First-principles data

Compound	Symmetry	Functional	Mean Se–neighbor distance (3 nearest neighbors) [Å]
Hf2Ti2Se5S3	P1	r2SCAN+rVV10	2.613